reaction AlH2(iPr-amd)* → AlH(iPr-amd)* + H* on Al-terminated θ-CuAl2(001), iPr-amd: N,N'-diisopropylacetamidinate
functional: r²SCAN+rVV10//rev-vdW-DF2
remark: the same calculation in rev-vdW-DF2 missed its lab check
transition-state energy relative to the adsorbed reactant: 0.83 eV
transition-state energy relative to the gas-phase reactant: -1.38 eV